r2SCAN meta-GGA gives wurtzite GaN with Be on 16.7% of the cation sites and Hf on 16.7% of the cation sites (stress-free, one quasi-random Ga32Be8Hf8N48 cell) (remark: not checked against measurements) an ε_11^S (static, ⊥ c) of 11.14 and an ε_33^S (static) of 14.49.
r²SCAN+rVV10 gives wurtzite GaN with 8.33% of the anions replaced by P (fully relaxed Ga48P4N44 supercell) (remark: not checked against measurements) an ε_11^S (static, ⊥ c) of 10.15 and an ε_33^S (static) of 11.40.
DFT (PBEsol) gives wz-ZnO:Na,B with 16.7% Na and 16.7% B as percentages of all cation sites (stress-free, Zn32Na8B8O48 SQS supercell, one configuration) (remark: not checked against measurements) an ε_11^S (static, ⊥ c) of 10.18 and an ε_33^S (static) of 10.20.
r2SCAN meta-GGA predicts that Mg-substituted wurtzite ZnS (4.17% cation-site substitution) (stress-free, Zn46Mg2S48 SQS supercell, one configuration) (remark: not checked against measurements) has an ε_11^S (static, ⊥ c) of 8.16, an ε_33^S (static) of 8.67, an optical dielectric constant normal to the c-axis of 5.27 and a high-frequency dielectric constant parallel to the c axis of 5.38.
HSE06 hybrid DFT gives Fe-substituted wurtzite AlN (25% cation-site substitution) (stress-free, Al36Fe12N48 SQS supercell, one configuration) (remark: an electronic state is unsure) an ε_11^S (static, ⊥ c) of 9.00 and an ε_33^S (static) of 10.75.
DFT (PBEsol) predicts that Be-substituted wurtzite Zn0.67Mg0.33O (4.17% cation-site substitution) (stress-free, Zn30Mg16Be2O48 SQS supercell, one configuration) (remark: not checked against measurements) has an ε_11^S (static, ⊥ c) of 7.99 and an ε_33^S (static) of 8.98.
DFT-LDA gives wz-GaN:Ca,Zr with 16.7% Ca and 16.7% Zr as percentages of all cation sites ((0001) film, in-plane biaxial strain +2%, a single quasi-random Ga32Ca8Zr8N48 configuration) (remark: not checked against measurements) an ε_11^S (static, ⊥ c) of 12.42 and an ε_33^S (static) of 16.01.
DFT (PBEsol) gives wz-AlN:In,Gd with 8.33% In and 8.33% Gd as percentages of all cation sites (stress-free, Al40In4Gd4N48 SQS supercell, one configuration) an ε_11^S (static, ⊥ c) of 9.45 and an ε_33^S (static) of 11.19.